DFT results

r2SCAN+SOC run on Cu6Y2Ca (P6/mmm), (10-10) surface, d_slab = 12.5 Å finished: electron work function = 3.70 eV
DFT-PBEsol run on In2PAs (P-6m2), (11-20) surface, 3.9 Å film finished: electron work function = 5.41 eV
DFT (LDA) run on Pd2ZrSr (P4/mmm), (110) surface, d_slab = 7.2 Å (remark: doubtful) finished: electron work function = 2.48 eV
DFT-r2SCAN run on MoSeTe, arsenic replacing tellurium (As_{Te}) in a sheet, substitution level 1/12 (remark: doubtful) finished: electron work function = 5.21 eV
DFT-PBEsol run on Ni4Pd3Co2 (C2/m), (001) surface, d_slab = 22.0 Å finished: electron work function = 4.98 eV
r2SCAN+rVV10 run on MoV5 (C2/m), (110) surface, d_slab = 11.0 Å finished: electron work function = 4.00 eV
DFT-PBEsol run on VNb3N4 (P3m1), (11-20) surface, d_slab = 7.8 Å finished: electron work function = 3.85 eV
DFT-PBEsol run on AlAgAuY (F-43m), (110) surface, d_slab = 9.5 Å finished: electron work function = 3.74 eV
MS-B86bl run on Y3Co2, (0001) film, about 12 Å thick finished: electron work function = 2.36 eV
r2SCAN+SOC run on Ga2AgPtSr (P4/nmm), (100) surface, d_slab = 6.6 Å finished: electron work function = 3.68 eV
DFT-PBEsol run on HfRhPtIn, (100) film, about 8 Å thick, with Pb for the outermost In finished: electron work function = 4.31 eV
r2SCAN+D3(BJ) run on Al2GaMg2 (P2/m), (001) surface, d_slab = 13.8 Å finished: electron work function = 4.22 eV
PBEsol+SOC run on Ir2USi2 (P4/nmm), (100) surface, d_slab = 4.1 Å (remark: not the ground state) finished: electron work function = 3.67 eV
HISS run on NbCaB4, film, in (11-20) orientation,, thickness of about 8 Å, with substitution of the outermost Ca by Sr finished: electron work function = 3.15 eV
DFT-PBEsol run on Co3V (P63/mmc), (0001) surface, d_slab = 6.0 Å (remark: doubtful) finished: electron work function = 5.13 eV
SCAN+rVV10 run on PtIrZr2Si2 (Pmn21), (100) surface, d_slab = 3.9 Å finished: electron work function = 4.33 eV
optPBE-vdW run on Mg3Ba (P63/mmc), (10-11) surface, d_slab = 8.2 Å finished: electron work function = 3.07 eV
DFT-r2SCAN run on MgZrN2, (001) film, about 11 Å thick ({11-20} on the underlying hexagonal axes), with Cu for the outermost Mg (remark: doubtful) finished: electron work function = 3.32 eV
DFT-PBEsol run on SnVTi2, film, in (110) orientation,, film thickness ~12 Å, plane indexed on the ordered lattice finished: electron work function = 4.53 eV
HSEsol run on AuRuTa (I4mm), (110) surface, d_slab = 9.3 Å (remark: doubtful) finished: electron work function = 4.99 eV
DFT-HSE06 run on RhLaGe (C2/m), (001) surface, d_slab = 20.7 Å finished: electron work function = 2.56 eV
vdW-DF3-opt1 run on Ga2ZnMgSr (I-4m2), (100) surface, d_slab = 4.4 Å finished: electron work function = 3.16 eV
DFT-PBEsol run on Hf5Bi4 (I4/m), (001) surface, 3.8 Å film finished: electron work function = 4.19 eV
HISS run on PtHf6Se2 (P-62m), (10-10) surface, d_slab = 19.2 Å finished: electron work function = 3.88 eV